First-principles data

r2SCAN + spin-orbit coupling gives electrons in LaAsO4 [I41/a] a thermoelectric power at room temperature and a carrier density of 1e+18 cm⁻³ of -571 μV/K, a thermoelectric power at room temperature and a carrier density of 1e+19 cm⁻³ of -381 μV/K, a thermoelectric power at room temperature and a carrier density of 1e+20 cm⁻³ of -235 μV/K and a thermoelectric power at room temperature and a carrier density of 1e+21 cm⁻³ of -124 μV/K.